Simulation summary

TiRh3In2 in Cmmm was studied in r2SCAN, where its reflectance at 589 nm equals 49.53 %, its index of refraction n for 589 nm light equals 4.112, its optical constant k at λ = 589 nm equals 2.541, its index of refraction n for 193 nm light equals 1.571 and its optical constant k at λ = 193 nm equals 2.122.
Cd2HgS3 in Imm2 was studied in HSE06 (remark: doubtful: the k-mesh, or the interpolation on it, may be too coarse), where its reflectance at 589 nm equals 19.69 % and its index of refraction n for 589 nm light equals 2.555.
Within LAK, Be substituting for Si (site 1 of 5) in SiC in P3m1 (20% Be) is found to have a reflectance at 589 nm of 29.73 %, an index of refraction n for 589 nm light of 1.329, an optical constant k at λ = 589 nm of 1.463, an index of refraction n for 193 nm light of 3.249 and an optical constant k at λ = 193 nm of 0.626.
Within r2SCAN, In2Ag12AlGa in I4/mmm is found to have a reflectance at 589 nm of 84.13 %, an index of refraction n for 589 nm light of 0.861 and an optical constant k at λ = 193 nm of 1.460.
La2Pd5Pt3Al6 in Pm was studied in rSCAN, where its reflectance at 589 nm equals 60.53 %, its index of refraction n for 589 nm light equals 1.724, its optical constant k at λ = 589 nm equals 3.171, its index of refraction n for 193 nm light equals 1.630 and its optical constant k at λ = 193 nm equals 1.591.
Within PBEsol, Mg3CdTe4 in Pm-3m is found to have a reflectance at 589 nm of 36.58 %, an index of refraction n for 589 nm light of 4.027, an optical constant k at λ = 589 nm of 0.357, an index of refraction n for 193 nm light of 1.212 and an optical constant k at λ = 193 nm of 2.583.
Within PBEsol, LaCo2Pt2Si in Cmmm (remark: doubtful) is found to have a reflectance at 589 nm of 60.69 % and an optical constant k at λ = 589 nm of 3.711.
Pd at the Al position (Pd_Al) in RuAl2 in I4/mmm (1 out of 18) was studied in PBEsol, where its reflectance at 589 nm equals 45.46 %, its index of refraction n for 589 nm light equals 4.390, its optical constant k at λ = 589 nm equals 1.773, its index of refraction n for 193 nm light equals 2.040 and its optical constant k at λ = 193 nm equals 2.549.
Within r2SCAN, Ir10CoAu in C2/m is found to have a reflectance at 589 nm of 75.73 %, an index of refraction n for 589 nm light of 2.940 and an index of refraction n for 193 nm light of 0.939.
Within r2SCAN, Hf2AlGa5 in Cmmm is found to have a reflectance at 589 nm of 53.04 %, an index of refraction n for 589 nm light of 5.147, an optical constant k at λ = 589 nm of 2.461, an index of refraction n for 193 nm light of 1.117 and an optical constant k at λ = 193 nm of 2.718.
platinum monoboride in Fmmm was studied in LAK, where its reflectance at 589 nm equals 40.17 %, its index of refraction n for 589 nm light equals 3.631, its optical constant k at λ = 589 nm equals 1.682, its index of refraction n for 193 nm light equals 1.558 and its optical constant k at λ = 193 nm equals 1.960.
Li8Rh4AlGa3 in P-43m was studied in LAK, where its reflectance at 589 nm equals 67.05 %, its index of refraction n for 589 nm light equals 1.709, its optical constant k at λ = 589 nm equals 3.662, its index of refraction n for 193 nm light equals 1.184 and its optical constant k at λ = 193 nm equals 1.129.
Within r2SCAN, Ag12SnGeS2O16 in I-4m2 is found to have a reflectance at 589 nm of 18.66 %, an index of refraction n for 589 nm light of 2.435, an optical constant k at λ = 589 nm of 0.418, an index of refraction n for 193 nm light of 1.746 and an optical constant k at λ = 193 nm of 0.637.
Within SCAN, rock-salt VN in Fm-3m is found to have a reflectance at 589 nm of 83.70 %, an index of refraction n for 589 nm light of 0.754, an optical constant k at λ = 589 nm of 3.928, an index of refraction n for 193 nm light of 2.680 and an optical constant k at λ = 193 nm of 1.927.
Within r2SCAN, V4GaPb in P4/mmm is found to have a reflectance at 589 nm of 51.25 %, an index of refraction n for 589 nm light of 4.034, an index of refraction n for 193 nm light of 1.517 and an optical constant k at λ = 193 nm of 2.558.
CuAgIn4Sb2Se4 in C222 was studied in BEEF-vdW, where its reflectance at 589 nm equals 33.20 %, its index of refraction n for 589 nm light equals 3.446, its optical constant k at λ = 589 nm equals 0.932, its index of refraction n for 193 nm light equals 1.276 and its optical constant k at λ = 193 nm equals 1.888.
Ti at the Y position (Ti_Y) in AlB2-type yttrium diboride in P6/mmm (1 out of 8) was studied in r2SCAN, where its reflectance at 589 nm equals 35.94 %, its index of refraction n for 589 nm light equals 3.008, its optical constant k at λ = 589 nm equals 1.648, its index of refraction n for 193 nm light equals 2.307 and its optical constant k at λ = 193 nm equals 1.615.
Within BEEF-vdW, LaLuCu2O6 in R32 is found to have a reflectance at 589 nm of 41.69 %, an index of refraction n for 589 nm light of 1.454, an optical constant k at λ = 589 nm of 1.988, an index of refraction n for 193 nm light of 2.374 and an optical constant k at λ = 193 nm of 0.550.
Within r2SCAN, Co6HfSi4 in P-6m2 is found to have a reflectance at 589 nm of 52.83 %, an index of refraction n for 589 nm light of 3.040, an optical constant k at λ = 589 nm of 3.075, an index of refraction n for 193 nm light of 2.076 and an optical constant k at λ = 193 nm of 2.109.
Within SCAN+rVV10, Mg2Sc4SnSi3 in Amm2 is found to have a reflectance at 589 nm of 53.29 %, an index of refraction n for 589 nm light of 3.216, an optical constant k at λ = 589 nm of 3.125, an index of refraction n for 193 nm light of 1.358 and an optical constant k at λ = 193 nm of 2.394.
PtCoCu2Al4 in I4/mmm was studied in MS-PBEl, where its reflectance at 589 nm equals 49.67 %, its index of refraction n for 589 nm light equals 3.228, its optical constant k at λ = 589 nm equals 2.789, its index of refraction n for 193 nm light equals 1.524 and its optical constant k at λ = 193 nm equals 2.159.
Within MS-PBEl, ZnCdW2Se8 in P2 is found to have a reflectance at 589 nm of 52.55 %, an index of refraction n for 589 nm light of 2.279, an optical constant k at λ = 589 nm of 2.909, an index of refraction n for 193 nm light of 1.923 and an optical constant k at λ = 193 nm of 1.586.
Mg4Zr4PdAu3In4 in P-43m was studied in PBEsol, where its reflectance at 589 nm equals 46.24 %, its index of refraction n for 589 nm light equals 3.309, its optical constant k at λ = 589 nm equals 2.460, its index of refraction n for 193 nm light equals 1.077 and its optical constant k at λ = 193 nm equals 2.501.
Within PBEsol, Fe3RuAl12 in Amm2 is found to have a reflectance at 589 nm of 49.54 %, an index of refraction n for 589 nm light of 4.824, an optical constant k at λ = 589 nm of 2.078, an index of refraction n for 193 nm light of 1.003 and an optical constant k at λ = 193 nm of 2.651.
Within PBEsol, La4Pt4MgIn in P4/m is found to have a reflectance at 589 nm of 47.81 %, an index of refraction n for 589 nm light of 2.516, an optical constant k at λ = 589 nm of 2.631, an index of refraction n for 193 nm light of 1.174 and an optical constant k at λ = 193 nm of 2.138.
W substituting for Ti in LiNbO3-type MgTiO3 in R3c (1 in 8) was studied in r2SCAN, where its reflectance at 589 nm equals 13.13 %, its index of refraction n for 589 nm light equals 2.137, its optical constant k at λ = 589 nm equals 0.000, its index of refraction n for 193 nm light equals 1.923 and its optical constant k at λ = 193 nm equals 0.716.
Within r2SCAN, PtAuB2 in F222 (remark: doubtful: two programs disagree under PBEsol) is found to have a reflectance at 589 nm of 38.52 % and an index of refraction n for 193 nm light of 1.673.
Within mTASK, CdHg3S4 in Pm-3m is found to have a reflectance at 589 nm of 26.10 %, an index of refraction n for 589 nm light of 3.072, an index of refraction n for 193 nm light of 1.261 and an optical constant k at λ = 193 nm of 1.811.
Within EV93, I at the Cl position (I_Cl) (site 1 of 2) in Cs2NiBrCl5 in I4mm (20% I doping) (remark: doubtful) is found to have a reflectance at 589 nm of 12.75 %, an index of refraction n for 589 nm light of 1.554 and an optical constant k at λ = 589 nm of 0.775.
CdHgO2 in Pmmn was studied in r2SCAN+D3(BJ), where its reflectance at 589 nm equals 26.49 %, its index of refraction n for 589 nm light equals 2.858, its optical constant k at λ = 589 nm equals 0.817, its index of refraction n for 193 nm light equals 1.796 and its optical constant k at λ = 193 nm equals 1.077.
Sn2SeTe in I41/amd was studied in rSCAN, where its reflectance at 589 nm equals 69.25 %, its index of refraction n for 589 nm light equals 4.290, its optical constant k at λ = 589 nm equals 5.275, its index of refraction n for 193 nm light equals 1.301 and its optical constant k at λ = 193 nm equals 1.431.
BaInBi4 in F-43m was studied in SCAN+rVV10, where its reflectance at 589 nm equals 64.28 %, its index of refraction n for 589 nm light equals 2.445, its optical constant k at λ = 589 nm equals 3.939, its index of refraction n for 193 nm light equals 0.575 and its optical constant k at λ = 193 nm equals 1.835.